First-principles data

We ran r2SCAN ΔSCF on r2SCAN+rVV10 geometries on a surface Hf atom (bonded to 6 O, and to C of the adsorbate; 1.4 Å below the adsorbate-free surface's top heavy atom) beside intact adsorbed acetylacetone (enol) on clean (-111)-oriented monoclinic HfO$_2$ surface (surface coverage 0.76 nm⁻²) (remark: its lab check passed, but had no case like this; its calibration, in a metal, may not carry over; at best metastable, as a reacted form is lower; less sure for a transition metal in a compound) and found that its core-level Hf 4f7/2 binding energy (from the vacuum level of the adsorbate-free surface, calibrated to one measured line) is 21.58 eV.